Computed values

We ran DD-PBE0 on HSE06 geometries on Cu at a substitutional site in diamond cubic Si (charge 0, spin 1/2, about Cs symmetry, nucleus: Si with 3 Si at 2.34 to 2.37 Å and 1 Cu at 2.37 Å, with the most spin, mean of 2 alike) (remark: not the lowest state that a search found; not HSE06's ground state; may be spin-contaminated; sensitive to the k-mesh; rough, as it's sensitive to the k-mesh; the isotropic part lacks core polarization) and found that its isotropic ²⁹Si hyperfine coupling a is -87.3 MHz and its axial ²⁹Si hyperfine coupling b (A∥ = a + 2b) is -21.6 MHz.